Simulation summary

* Pb3S2Se (space group I4/mmm), (110)-oriented surface, 12.0 Å film: DFT (PBEsol) calculated bandgap energy 0.97 eV
* CrS2 (chromium disulfide) (space group I-42d), (110)-oriented surface, 7.2 Å film: DFT (LDA) (remark: doubtful: the cells may differ in a second way, such as a distortion that only some of them made, so their differences needn't come from the stated change) magnetic moment 0.48 μB per atom